At the r2SCAN-L level, Zr3TiBi2Sb2 [P3m1] shows a volume of 25.1 Å³/atom.
At the PET-MAD-S 1.6 (machine-learned potential) level, trigonal sodium indium tin fluoride (NaInSnF6) [P312, #149] shows a volume of 18.3 Å³/atom.